Simulation summary

| Formula | Symmetry | Case | Method | Remark | Harmonic wavenumber [cm-1] |
|---|---|---|---|---|---|
| 4H-SiC | P63mc | C on Si's site next to F on C's site, 4H polytype, charge -1, Cs symmetry, local vibrational mode: the only one, mostly of atoms other than the defect's C and F, in a phonon gap | RPBE at r²SCAN's lattice | its lab check passed, but had no case like this | 726 |